We ran r2SCAN on InGaZnO4 (R3m) with Al on 25% of the Ga sites (3.1×10²¹ cm⁻³) (crystal with Ga and Zn in separate layers, periodic array of neutral dopants, at the undoped r2SCAN lattice) (remark: not checked against measurements) and found that its mean lattice strain Δa/a on cell relaxation is -0.368 %, its c-axis lattice strain upon cell relaxation is -0.170 %, its strain normal to the c axis if the cell were allowed to relax is -0.467 %, its fractional lattice constant change divided by dopant number density is -1.20 Å^3 and its calculated bandgap shift caused solely by the dopants' lattice strain is 0.038 eV.
When InGaZnO4 (space group R3m) with 4% Al substitution on the Zn sublattice (4.9×10²⁰ cm⁻³) (crystal with Ga and Zn in separate layers, periodic array of neutral dopants, at the undoped r2SCAN lattice) is calculated with r2SCAN (remark: not checked against measurements), the mean lattice strain Δa/a on cell relaxation is 0.008 %, the c-axis lattice strain upon cell relaxation is -0.037 %, the strain normal to the c axis if the cell were allowed to relax is 0.031 %, the fractional lattice constant change divided by dopant number density is 0.16 Å^3 and the calculated bandgap shift caused solely by the dopants' lattice strain is 0.000 eV.
We ran r2SCAN on SnO2 (space group P42/mnm) with 3.12% of the Sn atoms replaced by Nb (8.6×10²⁰ cm⁻³) (periodic array of neutral dopants, at the undoped r2SCAN lattice) (remark: not checked against measurements) and found that its mean lattice strain Δa/a on cell relaxation is 0.070 %, its c-axis lattice strain upon cell relaxation is 0.129 %, its strain normal to the c axis if the cell were allowed to relax is 0.041 %, its fractional lattice constant change divided by dopant number density is 0.82 Å^3 and its calculated bandgap shift caused solely by the dopants' lattice strain is -0.027 eV.
When heavily gallium-doped 3C-SiC (F-43m, doping concentration 1.5×10²¹ cm⁻³, 3.12% C-site substitution) (periodic array of neutral dopants, at the undoped r2SCAN lattice) is calculated with r2SCAN (remark: not checked against measurements), the mean lattice strain Δa/a on cell relaxation is 0.849 %, the fractional lattice constant change divided by dopant number density is 5.61 Å^3 and the calculated bandgap shift caused solely by the dopants' lattice strain is 0.017 eV.
When GaN in the P63mc structure containing 9.2×10²⁰ germanium impurities per cubic centimeter on 2.08% of the gallium lattice positions (periodic array of neutral dopants, at the undoped r2SCAN lattice) is calculated with r2SCAN (remark: not checked against measurements), the mean lattice strain Δa/a on cell relaxation is 0.131 %, the c-axis lattice strain upon cell relaxation is 0.208 %, the strain normal to the c axis if the cell were allowed to relax is 0.092 %, the fractional lattice constant change divided by dopant number density is 1.43 Å^3 and the calculated bandgap shift caused solely by the dopants' lattice strain is -0.030 eV.
We ran r2SCAN on GaN in the P63mc structure containing 9.2×10²⁰ germanium impurities per cubic centimeter on 2.08% of the nitrogen lattice positions (periodic array of neutral dopants, at the undoped r2SCAN lattice) (remark: not checked against measurements) and found that its mean lattice strain Δa/a on cell relaxation is 0.543 %, its c-axis lattice strain upon cell relaxation is 0.718 %, its strain normal to the c axis if the cell were allowed to relax is 0.456 %, its fractional lattice constant change divided by dopant number density is 5.94 Å^3 and its calculated bandgap shift caused solely by the dopants' lattice strain is -0.118 eV.
We ran r2SCAN on hexagonal SiC (4H, P6₃mc) containing 7.6×10²⁰ N atoms/cm³ in place of 1.56% of the Si atoms (periodic array of neutral dopants, site beside 4 C (quasi-cubic), at the undoped r2SCAN lattice, site symmetry m) (remark: not checked against measurements; another form is close in energy, and other methods may prefer it) and found that its mean lattice strain Δa/a on cell relaxation is -0.137 %, its c-axis lattice strain upon cell relaxation is -0.252 %, its strain normal to the c axis if the cell were allowed to relax is -0.079 %, its fractional lattice constant change divided by dopant number density is -1.81 Å^3 and its calculated bandgap shift caused solely by the dopants' lattice strain is 0.009 eV.
We ran r2SCAN on β-Ga2O3 (C2/m) with Ce on 8.33% of the Ga sites (3.2×10²¹ cm⁻³) (periodic array of neutral dopants, site beside 6 O, at the undoped r2SCAN lattice) (remark: not checked against measurements) and found that its mean lattice strain Δa/a on cell relaxation is 1.797 %, its lattice strain along a if the cell were freed is 1.413 %, its lattice strain along b if the cell were freed is 2.703 %, its lattice strain normal to a and b if the cell were freed is 1.276 %, its fractional lattice constant change divided by dopant number density is 5.67 Å^3 and its calculated bandgap shift caused solely by the dopants' lattice strain is -0.431 eV.
When GaAs (F-43m) with a substitutional germanium concentration of 1.4×10²¹ cm⁻³ (6.25% of the gallium sublattice) (periodic array of neutral dopants, at the undoped r2SCAN lattice) is calculated with r2SCAN (remark: rough, as the carriers share unlike valleys), the mean lattice strain Δa/a on cell relaxation is 0.370 % and the fractional lattice constant change divided by dopant number density is 2.70 Å^3.
We ran r2SCAN on β-Ga2O3 (C2/m) with Cl on 1.67% of the O sites (9.5×10²⁰ cm⁻³) (periodic array of neutral dopants, site beside 3 Ga (1 of them tetrahedral), at the undoped r2SCAN lattice) (remark: not checked against measurements) and found that its mean lattice strain Δa/a on cell relaxation is 0.518 %, its lattice strain along a if the cell were freed is 0.443 %, its lattice strain along b if the cell were freed is 0.463 %, its lattice strain normal to a and b if the cell were freed is 0.647 %, its fractional lattice constant change divided by dopant number density is 5.44 Å^3 and its calculated bandgap shift caused solely by the dopants' lattice strain is -0.125 eV.
We ran r2SCAN on InAs (F-43m) with a substitutional phosphorus concentration of 1.1×10²¹ cm⁻³ (6.25% of the arsenic sublattice) (periodic array of neutral dopants, at the undoped r2SCAN+rVV10 lattice) (remark: not checked against measurements) and found that its mean lattice strain Δa/a on cell relaxation is -0.208 %, its fractional lattice constant change divided by dopant number density is -1.87 Å^3 and its calculated bandgap shift caused solely by the dopants' lattice strain is 0.034 eV.
We ran r2SCAN on Si-doped GaN (P63mc, 6.25% of N sites substituted, 2.7×10²¹ cm⁻³) (periodic array of neutral dopants, at the undoped r2SCAN lattice) (remark: not checked against measurements) and found that its mean lattice strain Δa/a on cell relaxation is 1.555 %, its c-axis lattice strain upon cell relaxation is 2.355 %, its strain normal to the c axis if the cell were allowed to relax is 1.155 %, its fractional lattice constant change divided by dopant number density is 5.66 Å^3 and its calculated bandgap shift caused solely by the dopants' lattice strain is -0.352 eV.
We ran r2SCAN+rVV10 on 2H-WSe2 (space group P63/mmc) with Nb replacing 4.17% of the W atoms (6.7×10²⁰ cm⁻³) (bulk layered crystal, periodic array of neutral dopants, at the undoped r2SCAN+rVV10 lattice) (remark: not checked against measurements; rough, as the carriers share unlike valleys) and found that its mean lattice strain Δa/a on cell relaxation is -0.006 %, its c-axis lattice strain upon cell relaxation is -0.605 %, its strain normal to the c axis if the cell were allowed to relax is 0.293 %, its fractional lattice constant change divided by dopant number density is -0.09 Å^3 and its calculated bandgap shift caused solely by the dopants' lattice strain is -0.032 eV.
When In-doped Ge (Fd-3m, 8.1×10²⁰ cm⁻³, 1.85 at.% substitutional In) (periodic array of neutral dopants, at the undoped r2SCAN lattice) is calculated with r2SCAN, the mean lattice strain Δa/a on cell relaxation is 0.305 % and the fractional lattice constant change divided by dopant number density is 3.77 Å^3.
When 2H-MoS2 (space group P63/mmc) doped with 2.3×10²¹ cm⁻³ vanadium occupying 12.5% of the molybdenum sites (bulk layered crystal, periodic array of neutral dopants, at the undoped r2SCAN+rVV10 lattice) is calculated with r2SCAN+rVV10 (remark: not checked against measurements), the mean lattice strain Δa/a on cell relaxation is -0.366 %, the c-axis lattice strain upon cell relaxation is -1.475 %, the strain normal to the c axis if the cell were allowed to relax is 0.188 %, the fractional lattice constant change divided by dopant number density is -1.59 Å^3 and the calculated bandgap shift caused solely by the dopants' lattice strain is -0.083 eV.
We ran r2SCAN on InGaZnO4 (space group R3m) with 6.25% Si substitution on the In sublattice (7.7×10²⁰ cm⁻³) (crystal with Ga and Zn in separate layers, periodic array of neutral dopants, at the undoped r2SCAN lattice) (remark: not checked against measurements) and found that its mean lattice strain Δa/a on cell relaxation is -0.259 %, its c-axis lattice strain upon cell relaxation is 0.044 %, its strain normal to the c axis if the cell were allowed to relax is -0.410 %, its fractional lattice constant change divided by dopant number density is -3.37 Å^3 and its calculated bandgap shift caused solely by the dopants' lattice strain is 0.022 eV.
We ran r2SCAN on Sn-doped Ge (Fd-3m, 6.8×10²⁰ cm⁻³, 1.56 at.% substitutional Sn) (periodic array of neutral dopants, at the undoped r2SCAN lattice) and found that its mean lattice strain Δa/a on cell relaxation is 0.251 % and its fractional lattice constant change divided by dopant number density is 3.68 Å^3.
We ran r2SCAN on R3m-phase InGaZnO4 doped on the Zn site at Zr/(Zr + Zn) = 25 at.% (3.1×10²¹ Zr atoms/cm³) (crystal with Ga and Zn in separate layers, periodic array of neutral dopants, at the undoped r2SCAN lattice) (remark: not checked against measurements) and found that its mean lattice strain Δa/a on cell relaxation is 1.658 %, its c-axis lattice strain upon cell relaxation is 2.402 %, its strain normal to the c axis if the cell were allowed to relax is 1.286 %, its fractional lattice constant change divided by dopant number density is 5.41 Å^3 and its calculated bandgap shift caused solely by the dopants' lattice strain is -0.211 eV.
When InP (F-43m) with Cd on 1.56% of the In sites (3.1×10²⁰ cm⁻³) (periodic array of neutral dopants, at the undoped r2SCAN+rVV10 lattice) is calculated with r2SCAN (remark: not checked against measurements), the mean lattice strain Δa/a on cell relaxation is -0.015 %, the fractional lattice constant change divided by dopant number density is -0.48 Å^3 and the calculated bandgap shift caused solely by the dopants' lattice strain is 0.003 eV.
We ran r2SCAN on SiGe (F-43m) with Ga on 3.12% of the Si sites (7.3×10²⁰ cm⁻³) (ordered alloy, periodic array of neutral dopants, at the undoped r2SCAN lattice) (remark: not checked against measurements) and found that its mean lattice strain Δa/a on cell relaxation is 0.065 %, its fractional lattice constant change divided by dopant number density is 0.89 Å^3 and its calculated bandgap shift caused solely by the dopants' lattice strain is 0.003 eV.
We ran r2SCAN on SiGe (F-43m) with Sb on 3.12% of the Si sites (7.3×10²⁰ cm⁻³) (ordered alloy, periodic array of neutral dopants, at the undoped r2SCAN lattice) (remark: not checked against measurements) and found that its mean lattice strain Δa/a on cell relaxation is 0.271 %, its fractional lattice constant change divided by dopant number density is 3.71 Å^3 and its calculated bandgap shift caused solely by the dopants' lattice strain is 0.013 eV.
When the P-4m2 phase of Si3Ge in which aluminum substitutes for 12.5% of the germanium atoms (1.5×10²¹ dopants per cm³) (ordered alloy, periodic array of neutral dopants, at the undoped r2SCAN lattice) is calculated with r2SCAN (remark: not checked against measurements), the mean lattice strain Δa/a on cell relaxation is 0.158 %, the c-axis lattice strain upon cell relaxation is 0.251 %, the strain normal to the c axis if the cell were allowed to relax is 0.112 %, the fractional lattice constant change divided by dopant number density is 1.05 Å^3 and the calculated bandgap shift caused solely by the dopants' lattice strain is 0.004 eV.
We ran r2SCAN on R3m-phase InGaZnO4 doped on the In site at Sc/(Sc + In) = 25 at.% (3.1×10²¹ Sc atoms/cm³) (crystal with Ga and Zn in separate layers, periodic array of neutral dopants, at the undoped r2SCAN lattice) (remark: not checked against measurements) and found that its mean lattice strain Δa/a on cell relaxation is -0.209 %, its c-axis lattice strain upon cell relaxation is -0.178 %, its strain normal to the c axis if the cell were allowed to relax is -0.225 %, its fractional lattice constant change divided by dopant number density is -0.68 Å^3 and its calculated bandgap shift caused solely by the dopants' lattice strain is 0.023 eV.
When β-Ga2O3 (C2/m) with Cl on 1.11% of the O sites (6.3×10²⁰ cm⁻³) (periodic array of neutral dopants, site beside 3 Ga (1 of them tetrahedral), at the undoped r2SCAN lattice) is calculated with r2SCAN (remark: not checked against measurements), the mean lattice strain Δa/a on cell relaxation is 0.346 %, the lattice strain along a if the cell were freed is 0.309 %, the lattice strain along b if the cell were freed is 0.303 %, the lattice strain normal to a and b if the cell were freed is 0.427 %, the fractional lattice constant change divided by dopant number density is 5.46 Å^3 and the calculated bandgap shift caused solely by the dopants' lattice strain is -0.083 eV.
We ran r2SCAN on GaAs (F-43m) with O on 3.12% of the As sites (6.9×10²⁰ cm⁻³) (periodic array of neutral dopants, at the undoped r2SCAN lattice) and found that its mean lattice strain Δa/a on cell relaxation is -0.461 % and its fractional lattice constant change divided by dopant number density is -6.71 Å^3.
When SnO2 (space group P42/mnm) with 2.08% of the Sn atoms replaced by Nb (5.7×10²⁰ cm⁻³) (periodic array of neutral dopants, at the undoped r2SCAN lattice) is calculated with r2SCAN (remark: not checked against measurements), the mean lattice strain Δa/a on cell relaxation is 0.104 %, the c-axis lattice strain upon cell relaxation is 0.099 %, the strain normal to the c axis if the cell were allowed to relax is 0.107 %, the fractional lattice constant change divided by dopant number density is 1.81 Å^3 and the calculated bandgap shift caused solely by the dopants' lattice strain is -0.036 eV.
We ran r2SCAN+rVV10 on 2H-WS2 (space group P63/mmc) doped with 2.3×10²¹ cm⁻³ phosphorus occupying 6.25% of the sulfur sites (bulk layered crystal, periodic array of neutral dopants, at the undoped r2SCAN+rVV10 lattice) (remark: not checked against measurements) and found that its mean lattice strain Δa/a on cell relaxation is -0.275 %, its c-axis lattice strain upon cell relaxation is -1.645 %, its strain normal to the c axis if the cell were allowed to relax is 0.410 %, its fractional lattice constant change divided by dopant number density is -1.20 Å^3 and its calculated bandgap shift caused solely by the dopants' lattice strain is -0.091 eV.
We ran r2SCAN on the monoclinic β polymorph of Ga2O3 (C2/m) with O-site Se doping (site fraction 2.78%, dopant density 1.6×10²¹/cm³) (periodic array of neutral dopants, site beside 3 Ga (1 of them tetrahedral), at the undoped r2SCAN lattice) (remark: not checked against measurements) and found that its mean lattice strain Δa/a on cell relaxation is 0.804 %, its lattice strain along a if the cell were freed is 0.359 %, its lattice strain along b if the cell were freed is 0.753 %, its lattice strain normal to a and b if the cell were freed is 1.301 %, its fractional lattice constant change divided by dopant number density is 5.07 Å^3 and its calculated bandgap shift caused solely by the dopants' lattice strain is -0.194 eV.
When InAs (F-43m) with O replacing 3.7% of the As atoms (6.6×10²⁰ cm⁻³) (periodic array of neutral dopants, at the undoped r2SCAN+rVV10 lattice) is calculated with r2SCAN (remark: not checked against measurements), the mean lattice strain Δa/a on cell relaxation is -0.517 %, the fractional lattice constant change divided by dopant number density is -7.86 Å^3 and the calculated bandgap shift caused solely by the dopants' lattice strain is 0.085 eV.
We ran r2SCAN on SiGe (F-43m) with N on 3.12% of the Ge sites (7.3×10²⁰ cm⁻³) (ordered alloy, periodic array of neutral dopants, at the undoped r2SCAN lattice, site symmetry 3m) (remark: not checked against measurements) and found that its mean lattice strain Δa/a on cell relaxation is -0.476 %, its fractional lattice constant change divided by dopant number density is -6.50 Å^3 and its calculated bandgap shift caused solely by the dopants' lattice strain is -0.022 eV.
We ran r2SCAN on silicon (space group Fd-3m) with a substitutional thallium concentration of 1.5×10²¹ atoms/cm³ (3.12 at.%) (periodic array of neutral dopants, at the undoped r2SCAN lattice) and found that its mean lattice strain Δa/a on cell relaxation is 0.632 % and its fractional lattice constant change divided by dopant number density is 4.08 Å^3.
When InGaZnO4 (R3m) with W on 6.25% of the In sites (7.7×10²⁰ cm⁻³) (crystal with Ga and Zn in separate layers, periodic array of neutral dopants, at the undoped r2SCAN lattice, site symmetry 3m) is calculated with r2SCAN (remark: not checked against measurements), the mean lattice strain Δa/a on cell relaxation is 0.027 %, the c-axis lattice strain upon cell relaxation is -0.027 %, the strain normal to the c axis if the cell were allowed to relax is 0.054 %, the fractional lattice constant change divided by dopant number density is 0.35 Å^3 and the calculated bandgap shift caused solely by the dopants' lattice strain is -0.002 eV.